DFT results

Q: What does PBEsol give for In3GaN2As2 (Amm2)?
A: The lowest zone-centre optic mode frequency (negative when imaginary) is 44.08 cm^-1.

Q: What does r2SCAN give for ThTlInF6 (P-6)?
A: The E_f is -3.3 eV atom⁻¹.

Task: estimate the MACE-MPA-0 (machine-learned potential) result for LaCePt2In6 (Amm2).
Answer: E_f -0.6 eV atom⁻¹

Q: What does PBEsol give for LiCdInSe3 (Cm) (ε_biax = +1.2% in the (001) plane)?
A: The calculated lowest direct band-gap energy E_dir is 1.037 eV.